Computed values

Calculations on a slab cut parallel to the (10-10) plane of CuSe2 (~10 Å thick, outermost Se replaced by S) with N12 yield a vacuum work function of 5.0 eV.